- LaPb2TaO6 [C2/m], +1.5% biaxial strain in the (001) plane: DFT-PBE average electron effective mass 0.35 m0